Computed values

With PBEsol, we obtain for NbTaCN (space group Pmm2, #25) ((010) biaxial strain, ε = -1.2%) a volume of 10.8 Å³ per atom.